DFT results

## Ga2AlAsSe2S in Cm
PBE0-1/3 results
bulk elastic modulus: 42 GPa

## Sn2NiF6 in P-3
LDA results
maximum local spin moment: 1.611 μ_B
hole eff. mass (directional harmonic avg.): 3.841 mₑ

## CaS2 in I4/mcm, on the lattice of BaS2
PBEsol results
theoretical minimum direct energy gap: 1.615 eV

## Mo2Sn3Sb in Fmm2
LDA results
electronic density of states near the Fermi level (within about 0.2 eV): 0.500 states/eV per atom

## Hf4GaC2Se in P-6m2
TASK results
electronic density of states near the Fermi level (within about 0.2 eV): 0.181 states/eV per atom

## Ti2W in I4/mmm
PET-OMAD-S (machine-learned potential) results
remark: without LO-TO splitting
highest Γ-point phonon frequency: 268 cm⁻¹

## PbCdTe2 in P3m1
rVV10 results
lattice constant a: 4.501 Å
lattice parameter c: 16.21 Å
D_calc: 6.713 g/cm^3
average nearest-neighbour interatomic distance: 2.984 Å

## RhCu5 in Cmmm, applied [100]–[001] shear of +5.4%
HSE06 results
theoretical VBM–CBM gap: 0.0 eV